Al2Cr4O9 (P321) | HSE06 | theoretical minimum direct band gap 4.77 eV | theoretical density 4.87 g/cm^3 | decomposition energy (negative if stable) 10 meV atom⁻¹
β′-As2Te3 (P21/m) | r2SCAN+rVV10 | shear modulus 20 GPa | modulus of elasticity 48 GPa
La3RhC4 (C2/m) | r²SCAN | total magnetic moment per atom 0.00 Bohr magnetons per atom
Ge3Sc4Ti (P-31m, no. 162) | r²SCAN | total magnetic moment per atom 0.00 Bohr magnetons per atom